formula	symmetry	system	method	remark	result
orthorhombic Hf$_{3}$O$_{8}$Ti	C222	biaxial ε$_{∥}$ = +1%, (001) plane	LDA+U	doubtful	hole eff. mass (directional harmonic avg.) 2.815 m0
WMn3Co4P4	Pm	-	SevenNet-0 (machine-learned potential)	-	Hill-averaged shear modulus G$_{H}$ 45.62 GPa; Young's modulus (Voigt–Reuss–Hill average) 124.3 GPa
MgCdCl4	P2/m	-	GW (G0W0 from PBE)	-	computed direct band gap 6.132 eV
cubic Si$_{3}$SnV$_{4}$W$_{4}$	P-43m	-	vdW-DF-cx	-	magnetic moment 0.3 Bohr magnetons per atom
rhombohedral CsGeI$_{3}$ (caesium germanium iodide)	R3m	-	DFT (r2SCAN)	-	CBM effective mass 0.29 m0
La2AsF2Cl	P4mm, No. 99	-	PET-MAD-S 1.6 (machine-learned potential)	-	Hill-averaged shear modulus G$_{H}$ 30.54 GPa; Young's modulus (Voigt–Reuss–Hill average) 80.74 GPa; C$_{11}$ 119.8 GPa; C$_{12}$ 45.17 GPa; C$_{13}$ 60.11 GPa; C$_{33}$ 109.0 GPa
rhombohedral CuI$_{4}$Na$_{3}$	R-3m	-	DFT-PBE	-	mean atomic volume 31 Å3/atom
InAlNSb	Pmm2	-	PET-OMat-S (machine-learned potential)	doubtful: it relaxed to a cell whose proportions differ from the given one's by over 8%; without LO-TO splitting	top zone-centre optical mode 725 cm-1
CdHg4ZnTe6	Cm	-	DFT-PBEsol	-	crystal density 7.269 g/cm³; mean nearest-neighbor separation 2.737 Å; unit-cell edge length a 7.874 Å; b lattice parameter 13.63 Å; lattice parameter c 7.879 Å; β (conventional cell) 109.4 degrees
orthorhombic BiI$_{2}$S$_{2}$Sb	Pmn2$_{1}$	-	DFT (LDA)	doubtful: it includes the strain energy of another functional's geometry	formation energy -0.6 eV atom⁻¹
ScZnAlO4	R3m	+1% biaxial strain in the (0001) plane	rigid-ion Morse (force field)	without LO-TO splitting	top zone-centre optical mode 785 cm-1
cubic AgPb	Pm-3m	-	DFT-PBEsol	-	mean atomic volume 23 Å3/atom